{"formula": "cubic SrTiO3", "sg": "Pm-3m", "experimental value": "longitudinal speed of sound 8.029 km/s (perovskite, 298 K, Hill average of single-crystal elastic constants, ultrasonic pulse), transverse speed of sound 4.778 km/s (perovskite, 298 K, Hill average of single-crystal elastic constants, ultrasonic pulse), Debye temperature 689.6 K (perovskite, 298 K, from elastic constants, from room-temperature elastic constants)", "xc": "rigid-ion Morse (force field)", "polycrystalline longitudinal sound velocity [km s⁻¹]": 7.676, "polycrystalline shear wave velocity [km s⁻¹]": 4.368, "ΘD (elastic) [K]": 630.2}